Computed values

According to r2SCAN+rVV10, Ag(111) on HfO2(001) (baddeleyite structure) (remark: this method failed a lab check: a work of adhesion's change between two substrates) has a work of separation of 0.80 J/m², a work of adhesion (at most twice the metal's surface energy) of 0.80 J/m² and a contact angle of 111 degrees.
According to r2SCAN+rVV10, R-3 MnTiO3(01-12) on P63mc ZnO(11-20) has a work of separation of 2.14 J/m², a shortest distance across of 1.96 Å and an interface dipole of -0.15 eV.
At the r2SCAN+rVV10 level, SrTe(100) [Fm-3m] covered by SrGd2O4(001) [Pnma] shows a work of separation of 0.78 J/m², a shortest distance across of 2.50 Å and an interface dipole of -0.33 eV.
At the r2SCAN+rVV10 level, Zr(0001) [P63/mmc] covered by Mo2N(001) [I41/amd] shows a work of separation of 4.16 J/m², a shortest distance across of 2.09 Å and a contact potential of -0.72 eV.
According to r2SCAN+rVV10, Fm-3m Al(110) on Cm InGa3N4(010) [wurtzite (11-20)] (remark: this method failed a lab check: work of separation) has a work of separation of 2.06 J/m².
At the r2SCAN+rVV10 level, the Hf(0001)/CaCO3(10−14) interface (remark: this method failed its lab check) shows a work of separation of 0.91 J/m², a work of adhesion (at most twice the metal's surface energy) of 0.91 J/m² and a contact angle of 125 degrees.
At the r2SCAN+rVV10 level, P-1 Fe3Al2Si3(001) on R-3 ZnPdF6(12-32) shows a work of separation of 5.13 J/m², a shortest distance across of 1.67 Å and an interface dipole of -3.50 eV.
At the r2SCAN+rVV10 level, SnS(100) [Pnma] covered by Bi(0001) [R-3m] (remark: this method failed a lab check: work of separation) shows a work of separation of 0.38 J/m².